Computed values

[HSE06] H-decorated O vacancy near the interface of amorphous ZrO₂ on amorphous Al₂O₃, in the amorphous ZrO₂, 1.8 Å away from interface 1 (remark: one site in one model; a lower structure may be missing; the passivant doesn't stay bonded at the defect; its depth differs with its charge; not checked against measurements): binding energy (positive if bound) relative to interstitial H 5.8 Å into the amorphous ZrO2 (Fermi level at the VBM of amorphous ZrO2) = -1.20 eV, binding energy (positive if bound) relative to interstitial H 5.8 Å into the amorphous ZrO2 (Fermi level at mid-gap of amorphous ZrO2) = -1.20 eV